Calculated properties

| Compound | Space group | Functional | Result |
|---|---|---|---|
| Nb3NiSi2 | Pmm2 | DFT (r2SCAN) | volume 15.0 Å³ per atom |
| LiNbFe2P2 | P4/nmm | DFT (r2SCAN) | maximum local magnetic moment 2.50 Bohr magnetons; volume magnetization μ0M 0.00 T; magnitude of the spin polarization at the Fermi level 0.00 %; lowest energy among non-FM spin configurations, referenced to FM -32.9 meV per magnetic atom |
| Ba2SrCaV2W2O12 | R-3 | hybrid DFT (HSE06) | E_form -2.74 eV atom⁻¹ |
| RhSbTeO6 | P-1 | r2SCAN+rVV10 | volume 12.0 Å³ per atom |
| MnCoPt | P-3m1 | DFT (r2SCAN) | ρ 12.29 g cm⁻³; decomposition energy (negative if stable) 242 meV/atom; E_coh 4.81 eV atom⁻¹; total DOS at the Fermi energy 0.60 per eV per atom |
| SrAg2F4 | I4/mcm | r2SCAN+rVV10 | volume 15.9 Å³ per atom |
| LiV2F6 | P321 | r2SCAN+U | E_form -3.15 eV atom⁻¹ |
| Sm2CrNiSi4(112) surface | Pmmn | DFT (r2SCAN) | workfunction 3.78 eV |